Simulation summary

HISS predicts that Ir<sub>Sn</sub> in rutile SnO<sub>2</sub> (net spin 2 μB at charge +1 and 1 μB at charge 0) (remark: such barriers missed their lab check, and real ones can be far lower) has a classical capture barrier from the configuration-coordinate curves (electron capture at charge +1) of 0.47 eV, a Marcus capture barrier (electron capture at charge +1) of 0.47 eV, a classical capture barrier from the configuration-coordinate curves (hole capture at charge 0) of 0.61 eV and a Marcus capture barrier (hole capture at charge 0) of 0.58 eV. HISS predicts that Cu<sub>i</sub>-C<sub>O</sub> in quartz (SiO<sub>2</sub>) (space group P3<sub>2</sub>21) (net spin 1 μB at charge 0 and 0 μB at charge -1, in a metastable form at charge -1) (remark: such barriers missed their lab check, and real ones can be far lower) has a classical capture barrier from the configuration-coordinate curves (electron capture at charge 0) of 0.62 eV and a Marcus capture barrier (electron capture at charge 0) of 0.53 eV. HSE06 predicts that H<sub>i</sub>-Li<sub>Ga</sub> in monoclinic Ga<sub>2</sub>O<sub>3</sub> (on the Ga site with 4 O neighbours at a mean 1.84 Å, net spin 1 μB at charge +2 and 2 μB at charge +1) (remark: the same atoms are lower as another defect; the carrier changes its orbital on the way; the host also self-traps holes; from an extrapolated curve; such barriers missed their lab check, and real ones can be far lower) has a classical capture barrier from the configuration-coordinate curves (hole capture at charge +1) of 0.71 eV. r2SCAN gives Ga<sub>i</sub> in Ga1 P1 (net spin 0 μB at charge +3 and 1 μB at charge +2) (remark: one charge would lose its carrier to a band; such barriers missed their lab check, and real ones can be far lower) a classical capture barrier from the configuration-coordinate curves (hole capture at charge +2) of 0.05 eV and a Marcus capture barrier (hole capture at charge +2) of 0.05 eV. r2SCAN predicts that H<sub>i</sub>-Ti<sub>Si</sub> in beta-Si<sub>3</sub>N<sub>4</sub> (space group P6<sub>3</sub>/m) (net spin 0 μB at charge +1 and 1 μB at charge 0, in a metastable form at charge 0) (remark: from an extrapolated curve; such barriers missed their lab check, and real ones can be far lower) has a classical capture barrier from the configuration-coordinate curves (electron capture at charge +1) of 1.43 eV. r2SCAN gives N<sub>i</sub> in monoclinic ZrO<sub>2</sub> (net spin 0 μB at charge -1 and 1 μB at charge -2) (remark: a lower electronic state was found; one charge is never the lowest (negative U); one vibration describes it poorly; from an extrapolated curve; such barriers missed their lab check, and real ones can be far lower) a classical capture barrier from the configuration-coordinate curves (electron capture at charge -1) of 0.87 eV and a Marcus capture barrier (electron capture at charge -1) of 0.44 eV. DD-r2SCAN gives C<sub>La</sub> in A-La<sub>2</sub>O<sub>3</sub> (net spin 0 μB at charge -1 and 1 μB at charge -2, in a metastable form at charge -1) (remark: it has rearranged away from the named sites; one charge is never the lowest (negative U); the same atoms are lower as another defect; the host also self-traps holes; such barriers missed their lab check, and real ones can be far lower) a classical capture barrier from the configuration-coordinate curves (hole capture at charge -2) of 2.21 eV and a Marcus capture barrier (hole capture at charge -2) of 2.31 eV. DD-r2SCAN gives Fe<sub>i</sub> in α-Al<sub>2</sub>O<sub>3</sub> (space group R-3c) (net spin 2 μB at charge +4 and 1 μB at charge +3) (remark: an unsure charge correction; such barriers missed their lab check, and real ones can be far lower) a classical capture barrier from the configuration-coordinate curves (hole capture at charge +3) of 0.00 eV and a Marcus capture barrier (hole capture at charge +3) of 0.00 eV. r2SCAN predicts that Ga on Zn's site next to a vacancy of O in wurtzite ZnO (space group P63mc) (net spin 1 μB at charge +2 and 0 μB at charge +1) (remark: one charge is never the lowest (negative U); the pair isn't bound at some charges; one charge would lose its carrier to a band; such barriers missed their lab check, and real ones can be far lower) has a classical capture barrier from the configuration-coordinate curves (electron capture at charge +2) of 0.04 eV and a classical capture barrier from the configuration-coordinate curves (hole capture at charge +1) of 0.27 eV. r2SCAN gives H<sub>i</sub>-O<sub>N</sub> in Ga1 N1 (net spin 0 μB at charge +2 and 1 μB at charge +1, in a metastable form at charge +2) (remark: one charge is never the lowest (negative U); the pair isn't bound at some charges; such barriers missed their lab check, and real ones can be far lower) a classical capture barrier from the configuration-coordinate curves (hole capture at charge +1) of 0.55 eV. HISS predicts that V<sub>Zn</sub> in zinc-blende ZnS (net spin 1 μB at charge -1 and 0 μB at charge -2) (remark: one charge is never the lowest (negative U); from an extrapolated curve; such barriers missed their lab check, and real ones can be far lower) has a classical capture barrier from the configuration-coordinate curves (hole capture at charge -2) of 0.43 eV. HISS gives F<sub>i</sub>-F<sub>O</sub> in Ga1 In1 O4 Zn1 (space group P2/m) (with its cations ordered, on the O site with 2 Ga + 2 Zn neighbours at a mean 1.99 Å, net spin 2 μB at charge +2 and 1 μB at charge +1, in a metastable form at charge +1) (remark: such barriers missed their lab check, and real ones can be far lower) a classical capture barrier from the configuration-coordinate curves (hole capture at charge +1) of 0.10 eV. r2SCAN predicts that V<sub>In</sub>-Ga<sub>In</sub> in bixbyite In<sub>2</sub>O<sub>3</sub> (space group Ia-3) (on the In site with 6 O neighbours at a mean 2.19 Å and the In site with 6 O neighbours at a mean 2.19 Å, net spin 1 μB at charge -2 and 0 μB at charge -3, in a metastable form at charge -3) (remark: one charge is never the lowest (negative U); such barriers missed their lab check, and real ones can be far lower) has a classical capture barrier from the configuration-coordinate curves (electron capture at charge -2) of 0.15 eV and a Marcus capture barrier (electron capture at charge -2) of 0.12 eV. r2SCAN predicts that Si on C's site next to interstitial H in 4H-SiC (space group P63mc) (on the quasi-cubic site of C, net spin 1 μB at charge 0 and 0 μB at charge -1, in a metastable form at charge 0) (remark: one charge is never the lowest (negative U); such barriers missed their lab check, and real ones can be far lower) has a classical capture barrier from the configuration-coordinate curves (electron capture at charge 0) of 0.99 eV, a Marcus capture barrier (electron capture at charge 0) of 1.16 eV, a classical capture barrier from the configuration-coordinate curves (hole capture at charge -1) of 0.89 eV and a Marcus capture barrier (hole capture at charge -1) of 0.62 eV. HSE06 predicts that Au on Ge's site in rutile GeO2 (space group P42/mnm) (net spin 0 μB at charge +1 and 1 μB at charge 0, in a metastable form at charge 0) (remark: the carrier changes its orbital on the way; from an extrapolated curve; such barriers missed their lab check, and real ones can be far lower) has a classical capture barrier from the configuration-coordinate curves (electron capture at charge +1) of 0.09 eV. r2SCAN predicts that Fe<sub>Mg</sub> in Mg1 O1 (net spin 4 μB at charge +2 and 5 μB at charge +1) (remark: from an extrapolated curve; such barriers missed their lab check, and real ones can be far lower) has a classical capture barrier from the configuration-coordinate curves (hole capture at charge +1) of 0.27 eV and a Marcus capture barrier (hole capture at charge +1) of 0.28 eV.